Pt3IrZr2Si4 (#115) was studied in DFT-LDA, where its computed band-gap energy equals 0.00 eV. Within GGA-PBEsol, WGaBiO6 (#149) is found to have a mh* (harmonic average over directions) of 0.559 m₀, a Hill shear modulus of 61.69 GPa, a Hill-averaged Young's modulus of 162.0 GPa, a single-crystal elastic constant C11 of 267.5 GPa, a single-crystal elastic constant C12 of 129.4 GPa and a single-crystal elastic constant C13 of 98.48 GPa. Within DFT-LDA, AsSBr (P-1) (remark: doubtful: it includes the strain energy of another functional's geometry) is found to have an E_form of -0.46 eV per atom. CH3F2NOS (#2) (at 1 GPa) was studied in r²SCAN+D4, where its electron band mass equals 1.07 m₀. ZrHf2SiC4 (#156) (P3m1 order with 40% unlike pairs) was studied in GW (G0W0@HSE06), where its computed band-gap energy equals 1.77 eV. Bi2Te3 (bismuth(III) telluride) (#12) (at 2 GPa) was studied in r²SCAN+D3(BJ), where its electronic DOS in a window of about ±0.2 eV centered on the Fermi energy equals 0.042 states/eV per atom. Within GGA-PBEsol, SnAl2S (#122) (remark: without LO-TO splitting) is found to have a highest optical phonon frequency at Γ of 339 1/cm. ordered W0.75Mo0.25S0.5SeTe0.5 (#156) was studied in HSEsol, where its computed minimum vertical band gap equals 0.514 eV. ScCo5 (P6/mmm) was studied in GGA-PBEsol, where its atomic volume equals 12.4 Å³ per atom. MgVO3 (Cmcm) (+1.6% biaxial strain in the (100) plane) was studied in DFT-LDA, where its largest local magnetic moment (spin contribution) equals 0.977 μB. Within HSE06 hybrid DFT, PdSrGe3 (#107) is found to have an atomic volume of 20.6 Å³ per atom. Ga7N2P5 (#119) was studied in r2SCAN meta-GGA, where its mh* (harmonic average over directions) equals 0.228 m₀ and its median photon energy hν for optical transitions equals 5.186 eV. ordered Zr0.5Ti2.5S4 (#65) was studied in MACE-MPA-0 (machine-learned potential), where its atomic volume equals 16.9 Å³ per atom. ordered CuSn0.5Ge0.5O3 (#25) (-1% biaxial strain in the (001) plane) was studied in OFR2, where its electronic DOS in a window of about ±0.2 eV centered on the Fermi energy equals 0.468 states/eV per atom. Within DFT-LDA, AuNi (#221) (on the lattice of PdAu) is found to have an electronic DOS in a window of about ±0.2 eV centered on the Fermi energy of 1.522 states/eV per atom, a Fermi-surface average of vF of 2.107 10⁵ m/s, a spin polarization around the Fermi energy of -61.65 % and a largest local magnetic moment (spin contribution) of 0.335 μB. Within r2SCAN meta-GGA, Pb4HgSe5 (I4/mmm) is found to have an atomic volume of 28.6 Å³ per atom.